[DFT-r2SCAN] strontium copper germanide SrCu3Ge2 in C2/m: E_form = -0.28 eV per atom
[DFT-r2SCAN] iron cobalt palladium nitride Fe2CoPdN in P4/mmm: E_form = -0.14 eV per atom
[DFT-r2SCAN] lanthanum nickel silicide La2Ni3Si in Fmmm: E_form = -0.46 eV per atom
[DFT-r2SCAN] Cs2AlPu3O12 in R-3m: E_form = -2.60 eV per atom
[DFT-r2SCAN] NiPdAuSn intermetallic in F-43m: E_form = -0.17 eV per atom
[DFT-r2SCAN] Ba5Al intermetallic in P4/mmm: E_form = -0.06 eV per atom
[DFT-r2SCAN] yttrium bismuth iridium oxide Y2BiIrO8 in Cmmm: E_form = -2.13 eV per atom
[DFT-r2SCAN] cobalt zinc germanide Co4ZnGe6 in I-42m: E_form = -0.03 eV per atom
[DFT-r2SCAN] La2FeGa6 intermetallic in Fm-3m: E_form = -0.56 eV per atom
[DFT-r2SCAN] La3Pd4Sn7 intermetallic in C2/m: E_form = -0.78 eV per atom
[r2SCAN+rVV10] rubidium thallium protactinium bromide RbTlPaBr6 in P-31c: E_form = -1.60 eV per atom
[r2SCAN+U] rubidium lead plutonium chloride RbPb2PuCl8 in P-1: E_form = -1.85 eV per atom
[DFT-r2SCAN] La2Ru2Cu intermetallic in C2/c: E_form = -0.13 eV per atom
[DFT-r2SCAN] zirconium palladium arsenide ZrPdAs in Pmmn: E_form = -0.99 eV per atom
[DFT-r2SCAN] Mg2CuZn in P4/mmm: E_form = -0.07 eV per atom
[DFT-r2SCAN] YFeGe2 in Pnma: E_form = -0.50 eV per atom
[r2SCAN+rVV10] Li2BeSiTe4 in I-4: E_form = -0.59 eV per atom
[r2SCAN+U+rVV10] cesium molybdenum bromide Cs3MoBr6 in P2_1/c: E_form = -1.60 eV per atom
[DFT-r2SCAN] zirconium rhodium antimonide Zr10RhSb5 in I422: E_form = -0.78 eV per atom
[DFT-r2SCAN] ZrTi2Ge in Cmcm: E_form = -0.53 eV per atom
[r2SCAN+rVV10] sodium beryllium chloride Na4BeCl6 in Cc: E_form = -1.98 eV per atom
[r2SCAN+rVV10] barium bismuth copper sulfide Ba2BiCuS5 in Cmc2_1: E_form = -1.22 eV per atom
[DFT-r2SCAN] Sc2AsSe in R3m: E_form = -1.68 eV per atom
[DFT-r2SCAN] TaRu3 intermetallic in P-6m2: E_form = 0.04 eV per atom
[r2SCAN+rVV10] cesium actinium protactinium telluride Cs3Ac2PaTe6 in C2/m: E_form = -1.55 eV per atom
[DFT-r2SCAN] ErCoSn in Pnma: E_form = -0.50 eV per atom
[DFT-r2SCAN] PdInGa2 intermetallic in Cmcm: E_form = -0.32 eV per atom
[DFT-r2SCAN] Sr3Al2ZrO8 in P-3m1: E_form = -3.31 eV per atom
[DFT-r2SCAN] VFePt2 intermetallic in P4/mmm: E_form = -0.54 eV per atom
[DFT-r2SCAN] thallium copper mercury fluoride Tl3Cu2HgF9 in P-3m1: E_form = -1.83 eV per atom
[r2SCAN+U] strontium manganese titanium oxide Sr2MnTiO6 in P4/mmm: E_form = -3.00 eV per atom
[r2SCAN+rVV10] SeAt in P-1: E_form = 0.03 eV per atom